Computed values

Within DFT-HSE06, a Si atom (bonded to 3 O at 1.58 to 1.59 Å and 1 F at 1.68 Å; bonded to the added F; 1.4 Å into the amorphous SiO2 from the interface) at a regular Si-Si bond with added F (charge +1; 0.2 Å into the amorphous SiO2 from the interface) in a stack of SiO₂/Si(001) interface (remark: one small model of the interface) is found to have a ground-state intrinsic atomic orbital charge q_IAO of Si of 1.88 e. Within DFT-HSE06, a Si atom (bonded to 3 C at 1.90 to 1.96 Å and 1 Si at 2.49 Å; 1.9 Å from the defect's centre; 6.4 Å into the 4H-SiC from the interface at the C face (000-1) of 4H-SiC) at a C vacancy (charge -2; 6.4 Å into the 4H-SiC from the interface at the Si face (0001) of 4H-SiC) in a stack of SiO₂/4H-SiC (polar faces) (remark: one small model of the interface) is found to have a ground-state intrinsic atomic orbital charge q_IAO of Si of 0.60 e. A Si atom (bonded to 1 H at 1.50 Å, 2 Si at 2.34 to 2.35 Å and 1 Ge at 2.40 Å; bonded to the added H; 1.5 Å into the Si0.75Ge0.25 from the Si0.75Ge0.25/SiO2 interface at the channel's upper face) at a Si vacancy with added 3 H (charge -1; 3.2 Å into the Si0.75Ge0.25 from the Si0.75Ge0.25/SiO2 interface at the channel's upper face) in a stack of HfO₂/SiO₂ on s-Si₀.₇₅Ge₀.₂₅(001) (pseudomorphic to Si) was studied in DFT-HSE06 (remark: one small model of the interface; the alloy is an ordered stand-in), where its ground-state intrinsic atomic orbital charge q_IAO of Si equals -0.08 e.